Simulation summary

hybrid DFT (HSE06) predicts that a (100) film of Ba2In3Bi2 (about 12 Å thick (on the ordered crystal's own axes), with Pb for the outermost Bi) has a calculated band gap E$_g$ of 0.00 eV.
hybrid DFT (HSE06) gives Ti$_5$Ru$_4$Ga [P4/mmm] a calculated band gap E$_g$ of 0.00 eV.
DFT (r2SCAN) predicts that Br$_{\mathrm{Te}}$ (6-fold site) in GeAs$_2$Te$_4$ [R$\bar{3}$m] (1 in every 16 substituted) has a calculated largest energy gap near the Fermi level of 0.411 eV and a calculated ε(lowest unoccupied) − ε(highest occupied) of 0.000 eV.
AM05 gives TiAuAl [I4mm] a density of states N(E) averaged over approximately E$_F$ ± 0.2 eV of 0.560 states/eV per atom and a Fermi-surface average of v$_F$ of 3.883 10⁵ m/s.
hybrid DFT (HSE06) predicts that a neutral Pt vacancy in MgScRhPt [F-43m] (32-atom cell) has a density of states N(E) averaged over approximately E$_F$ ± 0.4 eV of 0.358 states/eV per atom.
DFT (PBEsol) predicts that Y2Pt4AgAl3 [P-4m2] has a density of states N(E) averaged over approximately E$_F$ ± 0.4 eV of 0.452 states/eV per atom, an isotropic shear modulus μ (Hill approximation) of 35.67 GPa, a Hill-averaged Young's modulus of 98.47 GPa, an elastic stiffness constant C$_{11}$ of 163.5 GPa, an elastic stiffness constant C$_{12}$ of 129.7 GPa and an elastic stiffness constant C$_{13}$ of 117.3 GPa.
DFT (PBEsol) predicts that Ba$_3$La$_2$Y$_2$O$_9$ [R3] has a calculated band gap E$_g$ of 3.14 eV.
DFT (r2SCAN) gives P$_{\mathrm{O}}$ (site 4 of 11) in Ca$_5$Ge$_3$O$_{11}$ [P$\bar{1}$] (1 in every 22 substituted) a net spin magnetic moment per cell of 1 μ_B and a largest on-site spin moment of 0.413 μ_B.